Simulation summary

trigonal Ta2ZrMoP4 (No. 156) by PET-MAD-S 1.6 (machine-learned potential) -> formation energy -1.0 eV/atom
Hf2Zr2CN3 (Pmmm) by LDA (remark: doubtful: it includes the strain energy of another functional's geometry) -> formation energy -1.9 eV/atom
tetragonal CuPtNiAl3 (No. 99) by PBEsol -> formation energy -0.6 eV/atom
orthorhombic CaLaGa4 (No. 44) by PBEsol -> formation energy -0.6 eV/atom